Calculated properties

crystal & space group & system & theory & specific surface energy [J/m^2] \\
\hline
Be$_{15}$Sn$_{16}$BP$_{32}$(110) surface & #81 & - & r2SCAN & 0.93 \\
La$_{3}$ZnSi$_{3}$(011) surface & #63 & - & r2SCAN & 0.89 \\
Zr6PtSn & Pm-3 & (210) surface & r2SCAN & 1.72 \\
Li$_{2}$NiSi(110) surface & #216 & no spin & r2SCAN & 1.08 \\